Mo2C [Pbcn], cleavage on the (010) plane, ζ-Fe2N-type structure, axes a < c < b | r2SCAN (remark: this method missed its lab check; r2SCAN probably overstates the clean faces' magnetism; leaves out plastic flow and lattice trapping) | Griffith K_Ic for the least tough crack-front direction 1.63 MPa m^0.5 | ideally brittle (Griffith) mode I toughness, maximised over crack front orientation 1.66 MPa m^0.5